{"compound": "amorphous form of InGaZnO4", "system": "O atom (bonded to 1 In, 1 Ga and 1 Zn; 2.80 Å from the defect) at an O vacancy holding one H (charge -1; as H on metal; the missing O was bonded to 3 In and 1 Zn; nearest metals Zn at 1.5 Å, Zn at 1.7 Å, Zn at 1.8 Å, Zn at 2.4 Å and Zn at 3.2 Å)", "method": "r2SCAN meta-GGA", "remark": "not checked against measurements; a learned potential made the glass; metals trap two of the electrons, and in HSE06 such forms are almost never as stable as charge +1; includes a lasting rearrangement of the glass; without the cell's charged background, about 0.2 eV higher per unit of positive charge; with the core hole its sign may differ", "O 1s binding energy shift in the initial-state approximation, relative to the O mean in the pristine film [eV]": 0.04, "O 1s binding energy shift in the initial-state approximation, relative to the same atom without the defect [eV]": -0.01}
{"compound": "bare Ru(0001)", "system": "reaction PhPO3H2 → C6H6O3P* + H* (by O-H scission; PhPO3H2 = phenylphosphonic acid), 1.01 nm² cell, gas at 10 Pa", "method": "transition-state theory on optB88-vdW//r2SCAN+rVV10", "remark": "r2SCAN+rVV10 missed its lab check on sticking probabilities", "log10 of the site-normalized net reaction rate in s⁻¹ at 150 °C, with competing channels neglected": 4.3, "log10 of the site-normalized net reaction rate in s⁻¹ at 250 °C, with competing channels neglected": 4.3, "log10 of the site-normalized net reaction rate in s⁻¹ at 350 °C, with competing channels neglected": 4.2, "log10 of the site-normalized net reaction rate in s⁻¹ at 450 °C, with competing channels neglected": 4.2}